Calculated properties

When a surface Cu atom (bonded to 8 Cu, and to Si and I of the adsorbate; 0.1 Å above the adsorbate-free surface's top heavy atom; one of 2 alike) beside reacted SiH2I2 (split into SiH2 (on Cu) and 2 × I (on Cu)) on bare Cu(100) (coverage 0.99 per nm²) is calculated with r2SCAN ΔSCF on r2SCAN+rVV10 geometries (remark: its lab check passed, but had no case like this; other products may be lower), the Cu 2p3/2 core-level binding energy relative to E_F (calibrated against one experimental peak) is 932.87 eV, the E_B(Cu 2p3/2) − E_B(substrate Cu 2p3/2) is 0.07 eV, the initial-state Cu 2p3/2 chemical shift referenced to the substrate signal is 0.03 eV and the final-state (screening) contribution to the Cu 2p3/2 binding energy shift from the substrate line is 0.04 eV.